First-principles data

When C_i diffusion in tantalum heminitride (Ta2N) (P-31m) (host N pushed off its site and replaced by C in the relaxed initial state) is calculated with RPBE on rescaled r2SCAN geometries (remark: not checked against measurements; the lowest interstitial has a host atom off its site, which may take a high barrier to reach; in the undisturbed crystal it would dissolve less, bind to vacancies more strongly and perhaps move faster; reaching this path from the most stable site may cost more), the activation energy for migration in the (001) plane neglecting zero-point energy is 3.08 eV and the E_m in the (001) plane (incl. r2SCAN ZPE) is 3.04 eV. When O_i diffusion in niobium diboride (NbB2) (P6/mmm) is calculated with RPBE on rescaled r2SCAN geometries (remark: not checked against measurements; the real crystal is probably full of vacancies, unlike this ideal one), the activation energy for migration in the (001) plane neglecting zero-point energy is 0.89 eV and the E_m in the (001) plane (incl. r2SCAN ZPE) is 0.85 eV. When P_i diffusion in niobium trialuminide (NbAl3) (I4/mmm) is calculated with PBEsol on rescaled r2SCAN geometries (remark: not checked against measurements), the activation energy for migration in the (001) plane neglecting zero-point energy is 0.64 eV and the E_m in the (001) plane (incl. r2SCAN ZPE) is 0.61 eV. When C_i diffusion in niobium subnitride (Nb2N) (P-31m) (host N pushed off its site and replaced by C in the relaxed initial state) is calculated with r²SCAN (remark: not checked against measurements; the lowest interstitial has a host atom off its site, which may take a high barrier to reach; in the undisturbed crystal it would dissolve less, bind to vacancies more strongly and perhaps move faster; reaching this path from the most stable site may cost more), the activation energy for migration in the (001) plane neglecting zero-point energy is 3.09 eV and the migration energy E_m within the (001) plane including zero-point energy is 3.06 eV. We ran r²SCAN on Cl_i diffusion in Ti2AlN (P6_3/mmc) (remark: not checked against measurements) and found that its activation energy for migration in the (001) plane neglecting zero-point energy is 1.49 eV and its migration energy E_m within the (001) plane including zero-point energy is 1.47 eV. We ran PBEsol on rescaled r2SCAN geometries on Br migration by the interstitial mechanism in VSi2 (P6222) (at rest Br takes a site of Si and pushes that atom out) (remark: not checked against measurements; the lowest interstitial has a host atom off its site, which may take a high barrier to reach; in the undisturbed crystal it would dissolve less, bind to vacancies much more strongly and perhaps move faster; the small cell strains the saddle, raising its energy; by separate channels that join only at a higher energy) and found that its activation energy for migration in the (001) plane neglecting zero-point energy is 1.61 eV and its E_m in the (001) plane (incl. r2SCAN ZPE) is 1.61 eV. We ran PBEsol on rescaled r2SCAN geometries on H migration by the interstitial mechanism in Nb4N3 (I4/mmm) (remark: not checked against measurements; a lower path may have been missed) and found that its activation energy for migration in the (001) plane neglecting zero-point energy is 3.45 eV and its E_m in the (001) plane (incl. r2SCAN ZPE) is 3.57 eV.